With DFT-r2SCAN, we obtain for a (100) slab of MnP-type molybdenum monoarsenide (terminated by As over Mo) a directionally averaged tensile surface stress of 2.0 N/m.
With DFT-r2SCAN, we obtain for a (110) slab of CaNiPt (#74) (terminated by half a layer of Ca over NiPt) a directionally averaged tensile surface stress of 1.5 N/m.
With DFT-r2SCAN, we obtain for a (110) slab of Cu7Si (#225) (terminated by half a layer of Cu over Cu3Si) a directionally averaged tensile surface stress of 1.9 N/m.
Calculations on a (101) slab of CO2 (carbon dioxide) (#136) (terminated by O over C) with r2SCAN+rVV10 yield a directionally averaged tensile surface stress of 0.0 N/m.
Calculations on the (10-10) surface of TiPo (P63/mmc) (ending in Po over 2 Ti) with DFT-r2SCAN yield a directionally averaged tensile surface stress of 0.3 N/m.
Calculations on the (11-20) surface of LaMoN3 (R3c) (ending in half a plane of N over half a plane of N and N) with DFT-r2SCAN yield a directionally averaged tensile surface stress of 1.5 N/m.
Calculations on a (101) slab of CdSbTl (#62) (terminated by 2 Tl over Sb) with r2SCAN+rVV10 yield a directionally averaged tensile surface stress of 0.4 N/m.
With DFT-r2SCAN, we obtain for a (110) slab of Au7Rb3 (#65) (terminated by half a layer of RbAu over Rb) a directionally averaged tensile surface stress of 0.5 N/m.
Calculations on a (111) slab of rock salt scandium monosulfide (terminated by half a layer of S over Sc) with DFT-r2SCAN yield a directionally averaged tensile surface stress of 1.4 N/m.
With DFT-r2SCAN, we obtain for a (10-12) slab of Ni3Sc2Si (#194) (terminated by Sc over 2 Ni, Sc and Ni) a directionally averaged tensile surface stress of 1.6 N/m.
Calculations on a (112) slab of AgBa2In4Pd3 (#115) (terminated by PdIn over Ba2PdAgIn2) with DFT-r2SCAN yield a directionally averaged tensile surface stress of 0.5 N/m.
With DFT-r2SCAN, we obtain for the (20-1) surface of CrV2S4 (C2/m) (ending in S over VS) a directionally averaged tensile surface stress of 1.2 N/m.